DFT results

crystal & case & theory & remark & result \\
\hline
methylated amorphous SiO2 (a model of SiOCH), with 2.8 Si-CH3 and 1.4 OH per nm², carrying the product of O-H* + Ru(C6H6)(chd) → O-Ru(C6H6)(chd·H)* & H2 adsorbed, 10 Pa gas pressure, 1.45 nm² cell & transition-state theory on optB88-vdW//r2SCAN+rVV10 & not checked against measurements; one patch of a glass that a learned potential made; the slab may have a lower form & base-10 logarithm of the equilibrium fractional coverage of the intact adsorbate at 250 °C, without reactions -7.6 \\
a-Si$_3$N$_4$ slab terminated by NH$_2$ (4.3 nm⁻²) and NH (4.3 nm⁻²) & RuO4 adsorbed on a full inhibitor layer of butanoic acid (bound by nPrCOOH + NH2* → C4H7O2* + NH3; 4.3 per nm²), 10 Pa gas pressure, 1.16 nm² cell & transition-state theory on rev-vdW-DF2//r2SCAN+rVV10 & not checked against measurements; one patch of a glass that a learned potential made; the slab has a lower form; with estimated vibrations & base-10 logarithm of the equilibrium fractional coverage of the intact adsorbate at 250 °C, without reactions -7.9 \\
amorphous Al$_2$O$_3$ film surface with an areal OH density of 7.2/nm² & MoCl5 adsorbed on a full inhibitor layer of benzotriazole (bound by benzotriazole + OH* → C6H4N3* + H2O; 3.6 per nm²), less one molecule per cell,, 10 Pa gas pressure, 1.11 nm² cell & transition-state theory on HSE06-D3(BJ)//r2SCAN+rVV10 & not checked against measurements; one patch of a glass that a learned potential made; the slab has a lower form; with estimated vibrations & base-10 logarithm of the equilibrium fractional coverage of the intact adsorbate at 400 °C, without reactions -3.6 \\
bare W(110) & MoOF4 adsorbed on a full inhibitor layer of acetic acid (bound by AcOH → C2H3O2* + ½ H2; 7.4 per nm²), 1.48 nm² cell, gas at 10 Pa & transition-state theory on rev-vdW-DF2//r2SCAN+rVV10 & not checked against measurements; each molecule is taken to wait as the bound ion; the adsorbed precursor is ionized, so this holds only at about one per cell; with estimated vibrations & base-10 logarithm of the equilibrium fractional coverage of the intact adsorbate at 400 °C, without reactions -3.6 \\
clean (0001) facet of Ru & (cyclopentadienyl)tris(dimethylamido)hafnium adsorbed on a full inhibitor layer of N,N-dimethylaniline (bound by PhNMe2 → C8H10N* + ½ H2; 1.9 per nm²), less one molecule per cell,, 10 Pa gas pressure, 1.57 nm² cell & transition-state theory on r2SCAN+rVV10 & not checked against measurements; with estimated vibrations & base-10 logarithm of the equilibrium fractional coverage of the intact adsorbate at 250 °C, without reactions -2.5 \\
hydroxylated m-ZrO$_2$($\bar{1}$11) with 4.5 bridging OH/nm² & tricarbonyl(trimethylenemethane)ruthenium adsorbed on a full inhibitor layer of acetylacetone (enol) (bound by Hacac + OH* → C5H7O2* + H2O; 3.0 per nm²), less one molecule per cell,, 10 Pa gas pressure, 1.33 nm² cell & transition-state theory on r2SCAN+rVV10 & not checked against measurements; the reference layer relaxed to a lower form; with estimated vibrations & base-10 logarithm of the equilibrium fractional coverage of the intact adsorbate at 250 °C, without reactions -8.7 \\
amorphous HfO$_2$ film surface with an areal OH density of 6.7/nm² & MoO2Cl2 adsorbed on a full inhibitor layer of trimethoxy(propyl)silane (bound by Si(nPr)(OMe)3 + H* → SiC5H13O2* + CH4O; 2.5 per nm²), less one molecule per cell,, 10 Pa gas pressure, 1.19 nm² cell & transition-state theory on HSE06-D3(BJ)//r2SCAN+rVV10 & not checked against measurements; one patch of a glass that a learned potential made; with estimated vibrations & base-10 logarithm of the equilibrium fractional coverage of the intact adsorbate at 400 °C, without reactions -0.8 \\
bare TiN(100) & bis(ethylbenzene)molybdenum adsorbed on a full inhibitor layer of pyridine (bound by pyridine → C5H4N* + ½ H2; 4.5 per nm²), less one molecule per cell,, 1.78 nm² cell, gas at 10 Pa & transition-state theory on rev-vdW-DF2//r2SCAN+rVV10 & not checked against measurements; a structure isn't fully relaxed; with estimated vibrations & base-10 logarithm of the equilibrium fractional coverage of the intact adsorbate at 250 °C, without reactions -9.9 \\